Calculated properties

B2GP-PLYP-D3(BJ)//ωB97X-D3(BJ) predicts that cleavage of the TiCl–I bond in gas-phase TiClI (remark: not checked against measurements) has a dissociation energy at 0 K of 3.70 eV.

r2SCAN gives Hf0.5Zr0.5O2 with the monoclinic P21/c structure, Ca acceptors on 3.12% of the cation sublattice, O-site vacancies (1.56%) providing charge compensation (Zr16Hf15CaO63 SQS supercell, one configuration, matched to the polar phase's (001) plane at -2% biaxial strain, own lowest-energy orientation) (remark: not checked against measurements) a minimum pseudocubic lattice parameter of 4.954 Å, an intermediate pseudocubic lattice constant of 5.164 Å and a maximum pseudocubic lattice parameter of 5.393 Å.

PBEsol on r2SCAN+rVV10 geometries predicts that a free-standing (001) slab of polar orthorhombic (Pca21) HfO2 with 2 cation layers (2 H2O added per 26 Å² cell on each of the two surfaces, polar c axis, (+) and (−) faces those of the as-cut slab) (remark: the same calculation in r2SCAN+rVV10 missed its lab check; the film left that phase as it relaxed, and what it became depends on the search; rough, as the bare film leaves this phase) has a binding energy per adsorbed H2O relative to the pristine film (negative for favorable binding) of -1.331 eV.

transition-state theory on ωB97M-V//r2SCAN+rVV10 predicts that the reaction O-[C3H9Si]* + MoO2Br2 → O-MoO2Br* + [C3H9Si]Br at a full inhibitor layer of (dimethylamino)trimethylsilane (bound by SiMe3(NMe2) + H* → SiC3H9* + C2H7N; 2.7 per nm²), less one molecule per cell, on OH-terminated amorphous Al2O3 (7.2 OH nm⁻²) (1.11 nm² slab cell, gas phase at 10 Pa) (remark: not checked against measurements; one patch of a glass that a learned potential made; the slab has a lower form; with estimated vibrations) has a lg(k/s⁻¹) for the reaction starting from the adsorbed state, 400 °C of 1.7.

r2SCAN-D4/SMD//B3LYP-D4 gives the aqueous cleavage of the B-N bond of B(OH)2-NHBH2 (a cluster model of boron nitride) by HF with H3O⁺ (explicit solvation by 3 extra waters, 1 molar etchant in preassociated form, associative channel) (remark: this method missed its lab check; the change with temperature is unreliable) a per-bond log10 TST rate (rate in s⁻¹) for 1 M preassociated etchant at T = 80 °C of 3.0.

r2SCAN gives an isolated 0.66 nm thick (100) slab of cubic cobalt monosilicide (CoSi) in #198 (thickness 12 atomic layers, each face terminated by Co and Si and cut 0.87 Å above the subsurface Co/Si layer, ordered O adatoms on the top face only, areal density 5.2 nm⁻²) (remark: magnetic here, unlike the bulk, perhaps spuriously) an O height above the topmost atom of the film of 1.00 Å, a d_min(O_ads–Si) of 1.72 Å and a d_min(O_ads–Co) of 1.96 Å.

HSE06 (partly with r2SCAN force constants) + T-matrix and Boltzmann transport gives a hydrogen substitutional on antimony in gallium antimonide (GaSb) (1×10²⁰ cm⁻³ defects in the -2 charge state, H displaced on relaxation into an interstitial–vacancy-like pair, without phonon–carrier scattering) (remark: the same calculation in r2SCAN missed its lab check on dopants that give free carriers; from a small supercell, whose images affect the defect strongly; rough, as an atom is too loosely held to be harmonic) a κ_L (300 K, defect mass perturbation only) of 28.6 W/m-K.

LAK on r2SCAN geometries predicts that the metal with the most spin at an O vacancy holding one H (charge 0; with one electron trapped on metals) in a-InGaZnO4 (low density, 5.24 g/cc) (remark: not checked against measurements; a learned potential made the glass; the isotropic part lacks core polarization; such forms are almost never the stable ones; some sites may ionize in a larger cell) has an isotropic ¹¹⁵In hyperfine coupling (mean over 8 sites where that is In) of 4924 MHz, a ¹¹⁵In isotropic hyperfine constant A_iso (lowest of the 8 sites at which that atom is In) of 2721 MHz, an isotropic hyperfine coupling constant (hfcc) of indium-115, maximum for the 8 sites in which that atom is indium of 7016 MHz and a scatter (1σ) of the isotropic ¹¹⁵In hyperfine coupling (over 8 sites where that is In) of 1625 MHz.

rev-vdW-DF2 predicts that Cr(CO)6/Ru(0001), clean surface (0.99 intact molecules per nm²) (remark: the same calculation in r2SCAN+rVV10 missed its lab check; at best metastable, as a reacted form is lower in r2SCAN+rVV10) has an energy of adsorption, negative when adsorption is favorable of -2.99 eV.

RPBE//r2SCAN+rVV10 gives the reaction SiPh(OMe)3 → SiPh(OMe)2* + OMe* (SiPh(OMe)3 = trimethoxy(phenyl)silane) on W (110), bare (simulation cell cross-section 1.13 nm²) (remark: not checked against measurements) an adsorbed-product state energy with respect to the isolated reactants (with annealing of the surface) of -1.35 eV.

r2SCAN gives the interface of hexagonal close-packed ruthenium (0001) with face-centered cubic aluminum (111) (bottom-to-top order, ≤2.2% strain, close-packed directions aligned) (remark: this method missed its lab check; an idealized interface) a Ru/Al work of adhesion, Ru lower and Al upper of 4.86 J/m².

scalar-relativistic Hartree-Fock predicts that a pair of neutral Na and As atoms in vacuum (vs. E_cm, classical scattering on the repulsive part of V(r), lowest state found) (remark: not checked against measurements) has a diffusion cross section at 100 eV of 2.94 Å², a diffusion cross section at 300 eV of 1.73 Å², a diffusion cross section at 1000 eV of 0.840 Å² and a diffusion cross section at 3000 eV of 0.381 Å².

HSE06 on r2SCAN+rVV10 geometries predicts that gadolinium-doped tetragonal HfO2 (space group P42/nmc) with Gd on 6.25% of its cation sites and compensating vacancies on 1.56% of its O sites (Hf30Gd2O63 SQS supercell, one configuration, matched to the polar phase's (111) plane at -3% biaxial strain, own lowest-energy orientation) (remark: not checked against measurements; the tetragonal cell is distorted, and is tetragonal only on average; 4f levels left out) has a calculated E_gap (counting any defect levels) of 5.5 eV.

r2SCAN gives cubic cobalt disilicide (CoSi2) in #225 (CaF2-type, (110) biaxial tension, equal in-plane strains, zero out-of-plane normal stress) (remark: past the first instability in r2SCAN) an in-plane Cauchy stress (σ_1 + σ_2)/2 under 6% biaxial strain of 12.1 GPa, an in-plane Cauchy stress (σ_1 + σ_2)/2 under 8% biaxial strain of 13.6 GPa, an in-plane Cauchy stress (σ_1 + σ_2)/2 under 10% biaxial strain of 17.3 GPa, an in-plane Cauchy stress (σ_1 + σ_2)/2 under 12% biaxial strain of 20.8 GPa, an in-plane Cauchy stress (σ_1 + σ_2)/2 under 13.5% biaxial strain of 22.8 GPa and an in-plane Cauchy stress (σ_1 + σ_2)/2 under 13.8% biaxial strain of 22.9 GPa.

DD-r2SCAN + one-dimensional multiphonon theory with HSE06 coupling gives a silver substitutional on silicon in β-silicon nitride (total magnetic moment 3 μB for q = 0 and 2 μB for q = -1) (remark: from an extrapolated curve; other routes probably dominate; such values missed their lab check badly, and real capture can be far faster) a hole trapping cross-section at room temperature, direct multiphonon mechanism, trap charge -1 before capture of 1.5e-16 cm².

ωB97M-V//ωB97X-D3(BJ) gives the gas-phase dissociation HfH3Cl⁺ (rearranged) → HfH2Cl + H⁺ (remark: not checked against measurements) a fragmentation energy at 0 K of 7.75 eV.

r2SCAN ΔSCF on HSE06 geometries gives an O atom (bonded to 1 H at 0.98 Å, 1 Ga at 1.99 Å, 1 Zn at 2.17 Å and 1 In at 2.44 Å; bonded to the added H; 4.0 Å into the amorphous InGa3Zn2O8 from the interface) at Hf on Ga's site with added H (charge +2; 2.5 Å into the amorphous InGa3Zn2O8 from the interface) in a stack of amorphous InGa3Zn2O8 with an amorphous Al2O3 overlayer (remark: atoms' shifts narrowly missed their lab check; one small model of the interface; includes a wider rearrangement of the stack) an oxygen 1s binding energy minus its average over the interior of the amorphous InGa3Zn2O8 lacking the defect of 1.79 eV.

HSE06 gives Fe on Ti's site in anatase TiO2 in I41/amd (charge +1, spin 3/2, about D2d symmetry) (remark: a lower, rearranged state exists) a combined contribution of all iron atoms to the net spin magnetisation of 2.88 electrons, a combined contribution of all oxygen atoms to the net spin magnetisation of 0.08 electrons and a combined contribution of all titanium atoms to the net spin magnetisation of 0.04 electrons.

rev-vdW-DF2 predicts that Si2H6* → SiH3SiH2* + H* on Mo(110) already carrying 5.3 × 10¹⁴ Cl adatoms/cm² (cell cross-section 1.12 nm^2) (remark: not checked against measurements; an adsorbate has partly split; it may split as it lands; the layer rearranges into a higher form than its reference, and a lower one may exist; an adsorbed state may be short-lived) has a ΔE of reaction with adsorbates at infinite separation of 0.05 eV.

ωB97M-V/SMD//B3LYP-D4 with no outer waters predicts that the neutral complex [Zn(H3SiO4)(OH)(H2O)4] in water (octahedral, singlet, ligand bound by 1 O, protonated at O ×3; ligand, in any protonation state: silicate) has a Wiberg bond index between Zn and the ligand O atom of 0.15, a WBI of the Zn–O(hydroxide) bond of 0.18, a minimum Zn–water Wiberg bond order of 0.08 and a maximum zinc–water bond order (Wiberg) of 0.09.

LAK on r2SCAN geometries predicts that an In atom (bonded to 5 O; to 6 O without the defect; 2.42 Å from the defect) at an O vacancy (charge +2; the missing O was bonded to 3 In and 1 Zn; nearest metals Zn at 1.9 Å, In at 2.3 Å, In at 2.4 Å, In at 2.6 Å and In at 3.4 Å) in amorphous In-Ga-Zn oxide (In:Ga:Zn = 3:1:2) (remark: such values missed their lab check, which had only other elements; a learned potential made the glass; includes a lasting rearrangement of the glass; the sign means little, as η is near 1) has a ¹¹⁵In quadrupolar coupling constant C_Q of 196 MHz.

r2SCAN+rVV10 gives the reaction Si-O + H2O → Si-OH + H-O of one molecule with one Si-O bond in carbon-doped oxide (SiCOH) with two CH3 for every three Si (amorphous Si27C18O45H54 model) (product state for one representative 1.63 Å bond, attacked Si coordinated to 3 O and 1 C, leaving O coordinated to 2 Si at 145° to that bond) (remark: the glass is a bond-switching model) a Bader atomic charge Q of the attacked silicon centre of 3.14 e, a Bader charge of the leaving oxygen of -1.48 e, a Bader charge q of the O from the incoming molecule of -1.46 e and a net Bader charge on the transferring H of 0.67 e.

CCSD(T)//ωB97X-D3(BJ) predicts that the gas-phase protolysis SiH4 + HI → SiH3I + H2 (remark: the same calculation in ωB97M-V missed its lab check on activation energies; its basis overbinds saddles with such heavy atoms, so the barrier is probably too low) has an activation enthalpy at 298 K relative to the separated reactants on the singlet surface of 164.7 kJ/mol.

r2SCAN+rVV10 predicts that the reaction Mg(CH3)* + Cl* → Mg vacancy + MgCl(CH3)(g) at a top Mg atom (originally bonded to 5 Cl) on (10-14) facet of MgCl2 (1.56 nm^2 surface supercell) (remark: not checked against measurements) has a ΔE_des of the etch product of 2.80 eV.